{"compound": "Zr2SiP3", "space_group": "P-4m2, #115", "method": "GGA-PBEsol", "lowest optical phonon at the zone centre (negative if imaginary) [cm⁻¹]": 97.55}
{"compound": "sodium lithium bismuth chloride NaLi2BiCl6", "space_group": "R3, #146", "system": "on the lattice of NaLi2BiBr6", "method": "GGA-PBEsol", "lowest optical phonon at the zone centre (negative if imaginary) [cm⁻¹]": 31.36}
{"compound": "Ta-Cr compound Ta4Cr", "space_group": "R-3m, #166", "system": "on the lattice of V4Cr", "method": "GGA-PBEsol", "lowest optical phonon at the zone centre (negative if imaginary) [cm⁻¹]": 175.7}
{"compound": "Sc-Ag-Zn-Al compound ScAgZnAl", "space_group": "F-43m, #216", "method": "GGA-PBEsol", "lowest optical phonon at the zone centre (negative if imaginary) [cm⁻¹]": 121.0, "electron-phonon coupling constant λ": 0.302, "electrons' mean free path at 300 K [nm]": 10.38}